GGA-PBEsol gives TaNb6WC4 [P3m1] (at 2 GPa) a volume of 13 Å3/atom.
PET-OMat-S (machine-learned potential) gives Zr$_3$Ni$_4$Ge$_4$ [Immm, #71] a volume of 15 Å3/atom.